r²SCAN+rVV10 predicts that OsRbCl6 in R-3m has a CBM effective mass of 29.00 m₀. r²SCAN+rVV10 gives C7H17NO7S in P-1 a CBM effective mass of 1.00 m₀. r2SCAN predicts that Sn3Zn3Cu6Se4S8 in Cm has a CBM effective mass of 0.10 m₀. r²SCAN+rVV10 gives YCe2K3S6 in C2/m a CBM effective mass of 1.30 m₀. r²SCAN+rVV10 predicts that AcSeCl in Pnma has a CBM effective mass of 0.51 m₀. r2SCAN gives ZnCu2O4 in I41/amd a CBM effective mass of 2.00 m₀. r²SCAN+U+rVV10 gives Cs2PbMnBr6 in P-3m1 a CBM effective mass of 1.40 m₀. r²SCAN+rVV10 predicts that LaAt3 in Cmcm has a CBM effective mass of 1.40 m₀.